Q: What does DFT-PBEsol give for a neutral O monovacancy in HfGeO4 [C2/c] (24-site supercell) (remark: doubtful: it relaxed to a cell whose proportions differ from the given one's by over 8%)?
A: The calculated widest gap near the Fermi level is 2.681 eV and the calculated gap between filled and empty levels is 2.681 eV.

Q: What does TM give for a neutral Al vacancy in Ni3Al [P63/mmc] (24-atom cell)?
A: The density of states within about 0.4 eV of the Fermi level is 0.908 states/eV per atom, the spin polarisation near the Fermi level is -42.89 %, the net spin moment of the cell is 5.992 μB and the largest spin moment on one atom is 0.395 μB.

Task: estimate the DFT-HSE06 result for Ta4Re2MoIr [Pmmm].
Answer: transverse speed of sound in a polycrystal 2.919 km/s and elastic Debye temperature 382.7 K

Q: What does DFT-PBEsol give for Al2In2AsSb3 [P3m1]?
A: The volume is 30 Å³/atom.

Q: What does DFT-PBEsol give for Rh replacing Sn in atokite (SnPd3) (1/8 substitution)?
A: The substitution energy is 3.0 eV.

Q: What does EV93 give for SnRuLa3 [P21/m]?
A: The density of states within about 0.2 eV of the Fermi level is 0.797 states/eV per atom.

Q: What does DFT-HSE06 give for the (110) facet of RbSb2Se4 [P-1] (slab thickness = 10.6 Å)?
A: The mean distance to the nearest neighbour is 2.655 Å, the distance between the film's outermost nuclei is 9.988 Å and the shortest distance between two atoms is 2.371 Å.

Q: What does r2SCAN+D3(BJ) give for a neutral Te monovacancy in RhTe6Cl3 [R-3c] (40-site supercell)?
A: The mean outward shift of the defect site's first shell of neighbours is -0.269 Å and the largest shift of a host atom is 0.878 Å.